| Formula | Case | Theory | Remark | Result |
|---|---|---|---|---|
| α-GaN | chromium interstitial defect, dopant-favourable growth limit, μ_Cr − μ_Cr(elemental) = -0.46 eV | r²SCAN with HSE06 band edges | a lower state may be missing; not checked against measurements | ΔE_f(q = +2) with the Fermi energy at the VBM 1.87 eV; ΔE_f(q = +1) with the Fermi energy at the VBM 4.25 eV; ΔE_f(q = 0) with the Fermi energy at the VBM 7.14 eV |
| amorphous-phase Rh20Si80 | amorphized by a melt-quench cycle | r²SCAN on PBEsol geometries | a learned potential made the glass | DOS(E_F) 0.27 states/(eV atom) |
| N on O's site in amorphous In-Ga-Zn oxide (In:Ga:Zn = 2:3:1) | at an O site originally bonded to Ga at 1.98 Å, In at 2.14 Å, In at 2.20 Å, In at 2.28 Å | DD-PBE0 | a learned potential made the glass; not checked against measurements, and a related check on crystals missed; a single hole may be bound too weakly; one site in one model | donor ionization energy (0/+) 0.63 eV; (−/0) defect level below the bottom of the conduction band 1.88 eV; (0/+) defect level above the top of the valence band 2.85 eV; acceptor ionization energy (−/0) 1.59 eV |
| the reaction SiHCl3* → SiCl3* + H* on Mo/Si-terminated tetragonal MoSi2(110) | - | harmonic transition-state theory on r²SCAN+rVV10//rev-vdW-DF2 | the same calculation in rev-vdW-DF2 missed its lab check on barriers; the saddle is mainly another motion than the bond's breaking | log10 k_fwd (s⁻¹) at 200 °C 10.0; log10 k_fwd (s⁻¹) at 300 °C 10.4; log10 k_fwd (s⁻¹) at 400 °C 10.6; log10(k_rev/s⁻¹) at 300 °C, per site at unit coverages 11.1; log10 of the fraction of gas-phase collisions with the surface that lead to reaction at 300 °C 0.0 |
| neutral H atom interacting with a neutral V atom in vacuum | lowest-energy state found, classical scattering from the repulsive branch, as a function of c.m. collision energy | scalar-relativistic LDA | not checked against measurements | momentum-transfer cross section at 100 eV 0.782 Å²; momentum-transfer cross section at 300 eV 0.354 Å²; momentum-transfer cross section at 1000 eV 0.113 Å²; momentum-transfer cross section at 3000 eV 0.0309 Å² |
| tetragonal P42/nmc phase of HfO2 with Gd (12.5% of cation sites) and Ti (6.25% of cation sites), charge-balanced by vacancies on 3.12% of the O sublattice | σ = 0, single SQS configuration, Hf26Gd4Ti2O62 | r²SCAN+rVV10 | the tetragonal cell is distorted, and is tetragonal only on average; nearer to cubic than to tetragonal | Q_Bader(Gd), mean 2.23 e; Q_Bader(Hf), mean 2.73 e; Q_Bader(Ti), mean 2.33 e; Q_Bader(O), mean -1.36 e |
| gas-phase dissociative ionization e⁻ + 1-C6H12 → nPr + allyl⁺ + 2 e⁻ | parent molecule: 1-hexene, allyl: allyl radical | r²SCAN-D4//ωB97X-D3(BJ) | - | thermochemical reaction threshold ΔE(0 K) 10.97 eV |
| Si-O bond breaking by H2O in the water-solvated Si(OSiH3)2(OH)-OSiH3 cluster model of SiO2 | associative pathway in pure water, 3 extra explicit H2O | LC-ωPBE-D3(BJ)/SMD//B3LYP-D4 | this method missed its lab check; the change with temperature is unreliable | log10 of the pseudo-first-order Eyring rate constant per bond in s⁻¹ at 80 °C in pure water -0.9; log10 of the pseudo-first-order Eyring rate constant per bond in s⁻¹ at 160 °C in pure water -0.3 |